Calculated properties

## InAlO3(10-10) [P63/mmc], 5.6 Å film
PET-MAD-S 1.6+D3(BJ) (machine-learned potential) results
surface energy: 1.22 J/m2

## Ti3CN2 [P-3m1]
PBEsol results
lattice constant a: 2.995 Å
lattice constant c: 7.341 Å

## Li4CaCdGe2 [R-3m], Sc substituting for Ca, 1 in 4
PBE results
density of states within about 0.4 eV of the Fermi level: 0.268 states/eV per atom

## Pt2Ni, (0001) surface slab, about 13 Å thick ({111} on the underlying cubic axes), with Rh for the outermost Pt
PBEsol results
work function: 5.24 eV

## ordered Hf0.5Zr0.5C [R-3m], point defect O_C, 1 in 14
MACE-MPA-0 (machine-learned potential) results
substitution energy: -4.12 eV

## Al2GeSiO7(010) [Cm], 11.8 Å film
PBE results
ionization energy: 6.99 eV

## GaNO4 [I-4], point defect Ge_Ga, 1 in 4
PBE+D3(BJ) results
calculated widest gap near the Fermi level: 1.563 eV
calculated gap between filled and empty levels: 1.112 eV

## GaAlPSb(11-20) [R3m], 4.1 Å film
PBEsol results
calculated band gap: 1.62 eV

## CdHgSTe [R3m]
LDA results
volume: 28.9 Å³/atom

## Ga2InPAs2(100) [I-4m2], 8.1 Å film
HSE06@PBE results
calculated band gap: 1.52 eV

## LiC [Immm], (010) surface, 7.2 Å film
PBE+D3(BJ) results
calculated smallest direct gap: 2.766 eV

## SnBiSbS4, free-standing 2D crystal
LDA results
remark: doubtful
electron affinity: 5.42 eV

## Janus SnSSe, free-standing 2D crystal, 3 layers
HSE06@PBE results
remark: doubtful
ionization energy: 6.83 eV

## Ni2PI(100) [Pmn21], 3.5 Å film
r2SCAN+rVV10 results
work function: 5.11 eV

## IrSi(001) [P213], 4.7 Å film
LDA results
remark: doubtful: it includes the strain energy of another functional's geometry
surface energy: 1.91 J/m2

## BiTeI [P63mc], point defect Se_I, 1 in 8
PBE+D3 results
remark: doubtful: the moment doesn't fit the electron count, so bands are partly filled on this k-mesh
calculated widest gap near the Fermi level: 1.216 eV
calculated gap between filled and empty levels: 0.000 eV
measured: undoped BiTeI (P3m1): optical gap 0.39 eV (295 K, absorption)